monoclinic ZrO$_2$ in P2$_1$/c, Sr replacing Zr, -1 charge state, S = 1/2, symmetry close to C1 by r²SCAN on HSE06 geometries (remark: this charge is never the stable one) => total spin-up minus spin-down population of the O atoms 1.01 electrons, total spin-up minus spin-down population of the Sr atoms 0.02 electrons, total spin-up minus spin-down population of the Zr atoms -0.03 electrons